{"compound": "Ca5Cu2N4", "space_group": "P4/ncc", "method": "DFT (r2SCAN)", "mean Bader atomic volume of calcium [Å3]": 14.4, "mean Bader atomic volume of copper [Å3]": 23.3, "mean Bader atomic volume of nitrogen [Å3]": 19.3}
{"compound": "Ba2AuZn3", "space_group": "Fmmm", "method": "DFT (r2SCAN)", "unscreened plasma energy of the conduction electrons [eV]": 4.17, "minimum principal-axis bare plasma energy ħω_p,min [eV]": 3.79, "lowest plasmon energy ħω_pl [eV]": 7.58, "localised surface plasmon Q factor (−ε_1/ε_2) for 633 nm light": 1.1, "opaque-surface solar absorptance α_sol [%]": 31, "VLT (10 nm film) [%]": 44}
{"compound": "NaAgPdCl6", "space_group": "P42nm", "method": "r2SCAN shifted to the HSE06 gap", "n(0)": 2.75, "ion-clamped dielectric constant": 7.55, "RI at 589 nm": 2.81, "double refraction at long wavelengths": 0.407, "optical anisotropy Δn (589 nm)": 0.110, "photon energy at which the direct absorption coefficient reaches 1 μm⁻¹ [eV]": 1.34}
{"compound": "KBa2ReN4", "space_group": "P21", "method": "DFT (r2SCAN)", "elastic stiffness C46 [GPa]": -3.0}